Crystal & Space group & Case & Theory & Remark & Net spin on the atom (in its Voronoi cell) [electrons] \\
\hline
diamond cubic Si & - & point defect Ni_Si, charge -1, spin 1/2, about Cs symmetry, nucleus: Si with 1 Ni at 2.24 Å and 3 Si at 2.30 to 2.38 Å, 2.24 Å from the atom with the most spin & PBEsol on HSE06 geometries & not the lowest state that a search found; the ground state is unsure & 0.017 \\
baddeleyite-type HfO₂ & - & (N_O + C_O) complex, charge 0, spin 1/2, on the O site with 4 Hf at a mean 2.20 Å and the O site with 3 Hf at a mean 2.08 Å, about C1 symmetry, nucleus: Hf with 5 O at 2.02 to 2.40 Å, 1 N at 2.09 Å and 1 C at 2.17 Å, 2.17 Å from the atom with the most spin & PBEsol on HSE06 geometries & this charge is never the stable one & 0.010 \\
3C-SiC & F-43m & vacancy of C next to a vacancy of Si, 3C polytype, charge 0, spin 1, about C3v symmetry, nucleus: Si with 4 C at 1.88 to 1.89 Å, 4.67 Å from the atom with the most spin, mean of 6 alike & PBEsol on HSE06 geometries & - & 0.005 \\